Calculated properties

We ran HSE06 on r2SCAN+rVV10 geometries on wurtzite AlN doped with 25% Sc on the cation sites ((0001) film at +3% biaxial strain, one quasi-random Al36Sc12N48 cell) (remark: this method missed its lab check) and found that its calculated bandgap (counting any defect levels) is 4.14 eV.
We ran rev-vdW-DF2 on the sublimation Zn2(C10H24N3O)2(Et)2(s) → Zn2(C10H24N3O)2(Et)2(g) (C10H24N3O has SMILES CN(C)CC([O-])(CN(C)C)CN(C)C) (molecular crystal, space group P-1, 1 formula unit per primitive cell) (remark: this method missed its lab check on differences between like compounds; this functional's sublimation energies depend on the pseudopotentials) and found that its static-lattice sublimation energy is 172.3 kJ mol⁻¹, its ΔH_subl at T = 298 K is 169.3 kJ mol⁻¹, its intermolecular cohesive energy (molecules fixed in their crystal conformation) is 176.9 kJ mol⁻¹ and its conformational energy change from the in-crystal to the relaxed gas-phase geometry is -4.6 kJ mol⁻¹.
We ran r2SCAN+rVV10 on a coherent epitaxial Ta film on Pd(111) (3 monolayers) (remark: the program warned about an electronic state; the slab's magnetism may be an artefact) and found that its electron work function is 5.43 eV, its d_min between first-ML atoms and substrate Pd is 2.74 Å, its Bader charge per atom in the first layer is 0.39 e, its size of the outermost atomic layer's Hirshfeld spin moment, per atom is 0.00 Bohr magnetons and its surface-layer d-band centre with respect to the Fermi level is 1.05 eV.
We ran RPBE on rescaled rev-vdW-DF2 geometries on nitrogen ingress at the (110) face of molybdenum (1.8 N atoms/nm², from its most stable site up to 2.15 Å deep to that 2.15 to 4.3 Å deep) and found that its overall classical barrier height (ZPE excluded) is 1.46 eV.
We ran r2SCAN on the point defect Re_Hf in monoclinic HfO₂ (P2₁/c) (net spin 1 μB at charge +2 and 2 μB at charge +1) (remark: such barriers missed their lab check, and real ones can be far lower) and found that its classical barrier for electron capture at charge state +2 (configuration-coordinate diagram) is 1.50 eV and its Marcus electron-capture barrier, q = +2 is 1.66 eV.
We ran rev-vdW-DF2 on SiH₂N(C(CH₃)(NCH₃))(CH₃)* → SiHN(C(CH₃)(NCH₃))(CH₃)* + H* on the Co/Si-terminated CoSi(100) surface (remark: this method missed its lab check; the top lies below the separated reactants or products) and found that its activation energy (E_a) relative to the adsorbed reactant state is 0.23 eV.
When an O atom (in C2H5O; bonded to C, and to 3 Ta of the surface) of reacted EtOH (split into C2H5O (on Ta) and H (on Ta)) on clean Ta(110) (coverage 0.81 per nm²) is calculated with r2SCAN on r2SCAN+rVV10 geometries (remark: other products may be lower), the Bader charge on O in the ground state is -1.27 e, the net Bader charge of the core-ionized oxygen atom, core-hole charge included is -0.80 e and the number of electrons gained by the adsorbate on core-hole formation from Bader analysis, which overestimates the charge transfer is 0.42.
We ran PBEsol on polar orthorhombic (Pca21) Hf₀.₅Zr₀.₅O₂ with Ti on 6.25% of the cation sites ((111) film at +2% biaxial strain, one quasi-random Hf15Zr15Ti2O64 cell, uniform polarization reversal with the polar and spacer layers swapping roles) (remark: the same calculation in r2SCAN+rVV10 missed its lab check; another path to the same state is lower; real films switch at far lower fields) and found that its intrinsic coercive field from the maximum slope of the switching path, forward is 11.4 MV/cm and its ideal coercive field from the steepest point of the switching energy profile, backward is 11.6 MV/cm.
When CoCp(CO)2 adsorbed on bare Ru(0001) (coverage 0.99 per nm², reacted: split into CoC6H5O (on Ru) and CO (on Ru), 1 Co-C bond opened) is calculated with r2SCAN+rVV10 (remark: this method missed its lab check; other products may be lower), the reactive adsorption energy from the gas (negative if exothermic) is -4.27 eV.
When the first transition state in the aqueous cleavage of the Si-Si bond of Si(GeH3)(SiH3)(OH)-SiH3 (a cluster model of SiGe) by HF (3 further explicit waters, etchant at 1 mol/L, associative path; at this point: Si-F forms and 2 H transfers) is calculated with ωB97M-V/SMD//B3LYP-D4, the Wiberg bond order between the central Si and the leaving Si is 0.94, the IAO partial charge of the central Si is 0.76 e, the net atomic charge of the leaving Si from IAO population analysis is 0.35 e and the Wiberg index for the partially formed Si-F bond is 0.31.
When an O atom (bonded to 1 Si at 1.69 Å and 2 Al at 1.76 to 1.91 Å; 2.5 Å from the defect's centre; 1.0 Å into the amorphous Al2O3 from the interface) at an O vacancy with added H (charge +1; 0.3 Å into the amorphous Al2O3 from the interface) in a stack of amorphous SiO₂ with an amorphous Al₂O₃ overlayer is calculated with HSE06 ΔSCF (remark: atoms' shifts narrowly missed their lab check; one small model of the interface; includes a wider rearrangement of the stack), the oxygen 1s binding energy minus its average over the interior of the amorphous Al₂O₃ lacking the defect is 1.62 eV.
We ran r2SCAN on the (C_Si + O_C) complex in 3C-SiC (F4̄3m) (in its lowest form at each charge) (remark: not checked against measurements) and found that its P_min (q = +1, E_F at VBM), lowest principal value of the elastic dipole tensor P_ij (P > 0 for expansion) is -20.7 eV, its intermediate principal value of the elastic dipole tensor (positive = expansive) for charge state +1, Fermi level at the VBM is -20.7 eV and its largest principal value of the elastic dipole tensor in charge state +1 with the Fermi level at the VBM (positive for lattice expansion) is 7.2 eV.